W6Mo (space group R-3, #148), (0001) in-plane biaxial strain of +4.5%, no out-of-plane cell relaxation | r2SCAN | E_strain: 129.7 meV/atom | direction-averaged in-plane stress σip (positive for tension): 26.26 GPa
GdIn3 (space group Pm-3m, #221) | PBEsol | density of states within about 0.2 eV of the Fermi energy: 0.551 states/eV per atom | max. atomic spin moment ms: 6.973 μ_B